r2SCAN+rVV10 gives single Al atom on free-standing monolayer 1H-MoS2 with one S of the top layer substituted by O (at the energy maximum along the penetration reaction coordinate) a nearest-neighbor Al–Mo distance of 2.44 Å and a distortion energy of the sheet of 7.31 eV.
r2SCAN predicts that Al at the Σ3 (111)[1-10] symmetric tilt grain boundary in bcc Mo (substituting for Mo, 2.91 solute atoms per nm²) has a nearest-neighbor Al-Mo distance (shortest) of 2.80 Å, a Bader partial charge on the Al solute of 0.91 e and an expansion normal to the boundary relative to the clean boundary of -0.01 Å.